First-principles data

| compound | system | method | remark | result |
|---|---|---|---|---|
| Ir(cyclo[CCH2CH2CHCHCH2CH2CH])(EtCp) adsorbed on Ir(211) | - | rev-vdW-DF2 | this method missed its lab check | formation energy relative to Ir(s), CH4(g) and H2(g) 10.29 eV |
| Mo(110) surface with a 1/2 ML (2×1) oxygen overlayer in threefold sites | surface Mo atom (bonded to H, 2 O and 10 Mo; 1.1 Å below the adsorbate-free surface's top heavy atom) beside reacted SiH3(NMe2) (split into C2H8NSi (on Mo and O) and H (on Mo)), adsorption density 0.89 nm⁻² | r2SCAN on r2SCAN+rVV10 geometries | other products may be lower | ground-state Bader charge of Mo 0.63 e; Q_Bader of Mo (final state, incl. core-hole charge) 0.18 e |
| In atom adsorbed on free-standing graphene containing a divacancy with 4 O-for-C substitutions around its edge | - | RPBE on r2SCAN+rVV10 geometries | not checked against measurements | penetration barrier through the sheet from the landing site 2.90 eV |
| In-Ga-Zn oxide (amorphous, 1:3:2 metal atomic ratio) | O atom (bonded to 2 Ga and 1 Zn; 2.83 Å from the defect) at an O vacancy holding one H (charge -1; as H on metal; the missing O was bonded to 3 Ga; nearest metals Ga at 1.6 Å, Ga at 1.8 Å, Ga at 2.1 Å, Ga at 3.4 Å and Ga at 3.6 Å) | HSE06 on r2SCAN geometries | such values missed their lab check; a learned potential made the glass; metals trap two of the electrons, and in HSE06 such forms are almost never as stable as charge +1 | NQCC C_Q for ¹⁷O 4.95 MHz |